Simulation summary

| compound | space group | case | theory | remark | result |
|---|---|---|---|---|---|
| hydroxylated (101) face of α-cristobalite SiO₂ with 4.9 OH nm⁻² present as single silanols | - | band of the antisymmetric Si-C stretch of CH3 bonded to Si (mixed with the motion of the slab's own bonds; rock of CH3 bonded to Si; 2 modes per cell) at the reacting site before the step O-SiMe3* + SiCl4 → O-SiCl3* + SiMe3Cl (earlier: SiMe3(NMe2) binds at O-H and loses NMe2 as HNMe2), simulation cell of 1.6 nm² | r2SCAN+rVV10 | less sure, as it couples to atoms that were held | contribution of the assigned motion to the band 27 % |
| 4H-SiC | P63mc | interstitial Pt, 4H polytype, charge -1, spin 1/2, about C1 symmetry, nucleus: C with 4 Si at 1.81 to 1.89 Å, 1.81 Å from the atom with the most spin | PBEsol on HSE06 geometries | - | isotropic HFCC for ¹³C 26.1 MHz; axial component b of the carbon-13 hyperfine tensor (A∥ = a + 2b) 3.57 MHz; Voronoi spin population of the atom 0.040 electrons |
| W(110)-(2×1) with 0.5 ML of O in threefold hollow sites | - | Mo atom (in ClMoO2; bonded to 2 O and Cl, and to O and W of the surface) of the adsorbed product of the step MoO2Cl2 → MoO2Cl* + Cl*, areal coverage of 0.88 per square nanometer | RPBE ΔSCF on r2SCAN+rVV10 geometries | its lab check passed, but had no case like this; its calibration, in a metal, may not carry over; the product may have lower forms; less sure for a transition metal in a compound | EB(Mo 3d5/2) (EF = 0, calibrated to one experimental line) 229.34 eV |
| breaking of the Sc-O bond in a cluster model of Sc₂O₃, ScF₂(H₂O)-OSc(OH)₂(H₂O), on reaction with HF₂⁻ in the aqueous phase | - | 3 extra explicit H2O, [etchant] = 1 M, incoming ligand coordinates to the metal first | LC-ωPBE-D3(BJ)/SMD//B3LYP-D4 | this method missed its lab check; includes the metal's uptake of water; the metal may hold too few waters; forms with a further bridge, which can be much lower, were left out | third-intermediate free energy relative to infinitely separated reactants (non-water ligand added to the metal, bond still intact, T = 25 °C) -103.6 kJ/mol; ΔG‡ of TS4 (Sc–O bond scission) measured from the separated reactants at 25 °C -92.1 kJ/mol; Gibbs energy ΔG of the post-reactive complex relative to the reactants at infinite separation (25 °C) -119.0 kJ/mol |
| amorphous Al₂O₃ capped with amorphous ZrO₂ | - | O atom (bonded to 1 Al at 1.75 Å and 1 Zr at 1.94 Å with an angle of 177°; 1.5 Å from the defect's centre; 0.4 Å into the amorphous Al2O3 from the interface) at an O vacancy (charge +2; 0.5 Å into the amorphous Al2O3 from the interface) in a stack | PBEsol ΔSCF on HSE06 geometries | atoms' shifts narrowly missed their lab check; one small model of the interface; includes a wider rearrangement of the stack | final-state relaxation contribution to the O 1s BE shift vs. the same atom with no defect -0.06 eV |
| reaction AlCl₃* → AlCl₂* + Cl* on Al-terminated Al₃Ta(110) precovered with 8.6 CH₃ per nm² | - | A = 1.4 nm² | rev-vdW-DF2 | this method missed its lab check on clean surfaces' barriers; the layer has a lower arrangement that the search missed; no saddle was found on the path; it binds differently on the clean surface | difference in the proposed energy profile's maximum, precovered minus clean surface, with the gas phase as energy zero 2.70 eV |
| substitutional Ti_Hf defect at the (010) 180° domain wall of Pca2_1 Hf₀.₅Zr₀.₅O₂ | - | defect in charge state 0 at (0, 0, 0) of the nonpolar parent phase's cell, one per 53 Å² of wall, cations ordered in alternate (001) layers, tetragonal pattern conserved, polar layers in registry | HSE06 on r2SCAN+rVV10 geometries | not checked against measurements | defect–wall interaction energy, with attraction counted as positive 0.291 eV; magnitude of the defect energy difference between the two domains 0.002 eV |
| F-terminated α-Al₂O₃(0001) (10.2 F/nm²) | - | ligand transfer F* + AlCl2(CH3) → Cl* + AlFCl(CH3), which hands Cl to a top Al atom (originally bonded to 2 O and 2 F), cell area 1.37 nm² | rev-vdW-DF2//r2SCAN+rVV10 | not checked against measurements; the starting site has a lower form | adsorption energy E_ads prior to reaction, with negative values for exothermic adsorption -1.44 eV; ΔEr from isolated reactants to desorbed products -0.05 eV; E(adsorbed products) − E(separated reactants) -1.12 eV; product desorption energy 1.07 eV |
| H diffusion along the coincidence interface of Mo(110) with Si-terminated 3C-SiC(111) | - | 6:5 heterointerface supercell, azimuthal angle 19.5°, misfit strain of 2.3% and 0.2% accommodated in SiC | RPBE | the same calculation in r2SCAN missed its lab check; an idealized interface | diffusion barrier of interstitial H along [1̄11] 0.46 eV; diffusion barrier of interstitial H along [11̄2] 0.46 eV |
| Zn substituting for Al near the a-Al₂O₃/a-InGaZnO₄ interface | - | 5-coordinated site (all O) in amorphous Al₂O₃, 5.0 Å away from interface 1 | HSE06 | one site in one model; not converged with the cell's size; this method missed its lab check; includes rebonding | E − EV of amorphous InGaZnO₄ for the vertical -1 → 0 transition 0.20 eV; E(q = 0, geometry of q = -1) − E(q = 0, relaxed geometry) 1.52 eV; ΔQ = (Σ mi ΔR_i²)^½ between charge states 0 and -1 6.7 amu^½ Å |
| reaction Ni(tmeda)Cl2(g) + 6 SiH3Cl(g) → NiSi2(s) + tmeda(g) + 4 SiH2Cl2(g) + 5 H2(g) | - | tmeda: tetramethylethylenediamine | ωB97M-V with measured sublimation enthalpies and rev-vdW-DF2's formation energy of the solid | this method missed its lab check | enthalpy change of the reaction at 298 K -2.03 eV |
| SiH₄ adsorbate on Si-terminated TaSi₂(101̄2) bearing 9.2 Cl atoms nm⁻² | - | A = 1.53 nm² | RPBE//rev-vdW-DF2 | the same calculation in rev-vdW-DF2 missed its lab check on clean surfaces; the surface itself rearranges; an adsorbed state may be short-lived; the layer has a lower arrangement that the search missed; may include a further rebuilding of the surface; the layer is metastable | chemisorption or physisorption energy (negative if bound) 0.10 eV |
| non-crystalline In–Ga–Zn oxide with [In]:[Ga]:[Zn] = 1:1:4 | - | O atom (of a hydroxyl; neighbours Zn at 2.04 Å (which has 4 O), Zn at 2.16 Å (6 O), Zn at 2.19 Å (4 O); H at 0.964 Å; 0.96 Å from the defect) at interstitial H (charge -1; as a hydroxyl; nearest metals Zn at 2.5 Å, Zn at 2.7 Å, Zn at 2.8 Å, Zn at 2.8 Å and Ga at 3.0 Å) | r2SCAN ΔSCF | a learned potential made the glass; metals trap two of the electrons, and in HSE06 such forms are almost never as stable as charge +1; without the cell's charged background, about 0.2 eV higher per unit of positive charge | core-electron binding energy shift ΔCEBE of O 1s from the O mean in the defect-free film 0.85 eV |
| the reaction NiCp(NO)* + H* → Ni(NO)* + CpH* on Ni/Si-terminated NiSi(010) (axes b < a < c) | - | - | r2SCAN+rVV10//rev-vdW-DF2 | the same calculation in rev-vdW-DF2 missed its lab check; the path may rise further; only an estimate, as no saddle converged | reaction barrier referenced to the separately adsorbed reactants 1.56 eV |
| clean monoclinic HfO₂(1̄11) slab | - | F atom (bonded to B, and to Hf of the surface; one of 2 alike) of intact adsorbed BF3, areal coverage of 0.76 per square nanometer | HSE06 ΔSCF on r2SCAN+rVV10 geometries | its lab check passed, but had no case like this | binding energy Eb of the fluorine 1s level with respect to the vacuum level of the surface without adsorbates (calibrated to one measured line) 691.35 eV |
| β-Ga₂O₃ | - | defect pair of a calcium-for-gallium substitution and a magnesium-for-gallium substitution (Ca_Ga–Mg_Ga), global-minimum configuration found for each charge state | DD-r2SCAN | the pair may not be bound; not checked against measurements | (−/2−) double acceptor level above the valence band 1.93 eV; pressure coefficient of the energy separation from the VBM up to the (-1/-2) level -3 meV/GPa; linear pressure coefficient of E_CBM − ε(-1/-2) 48 meV/GPa |